Computed values

According to DFT-r2SCAN, La$_{6}$Mg$_{23}$Ru in Fm-3m has a reflectance (450 nm) of 64 %, a reflectance (550 nm) of 70 %, a reflectance (633 nm) of 71 % and a reflectance (650 nm) of 70 %.
According to DFT-r2SCAN, AuPtSb$_{2}$Sr in P2$_{1}$/m has a reflectance (450 nm) of 43 %, a reflectance (550 nm) of 43 %, a reflectance (633 nm) of 46 % and a reflectance (650 nm) of 47 %.